Calculations on monoclinic ordered Hf0.25Ti0.75N [C2/m] ((100) plane strained biaxially by +1.2%) with GFN1-xTB (tight binding) yield an E_strain of 3.634 meV atom⁻¹ and a ⟨σ_∥⟩ (tension positive) of 4.240 GPa.

With PBE, we obtain for monoclinic ordered Ta1.5Nb1.5C2N [Pm] (uniaxial strain ∥ [001]: +1.5%) a longest Nb bond length in the first coordination shell of 2.214 Å and a mean transverse strain ε_trans of -0.435 %.

Calculations on orthorhombic NbS8W3 [Pmm2] (uniaxial strain ∥ [001]: -1.2%) with PBE+D3(BJ) yield a lattice constant a of 3.200 Å, a length of lattice vector b of 11.99 Å, a lattice parameter c of 5.467 Å, a mass density of 7.132 g cm⁻³, a mean distance to the closest neighbouring atom of 2.407 Å and a minimum first-shell distance around S of 2.397 Å.

Calculations on tetragonal ordered Mg0.25Zn0.75O [I-42m] with PBEsol (remark: doubtful) yield a direction-averaged optical dielectric constant of 4.380 and a zero-frequency electronic refractive index (directional average) of 2.093.